Computed values

With DFT-r2SCAN, we obtain for La1 Rb1 Se2 (P3̄m1) (remark: without LO-TO splitting) a highest Γ-point phonon frequency of 168 cm⁻¹.
With WC, we obtain for monoclinic Y₂O₃ (C2/m) a calculated bandgap energy of 3.95 eV. Measurements on Y2O3 (Ia-3) find a band gap of 5.6 eV (approximate value).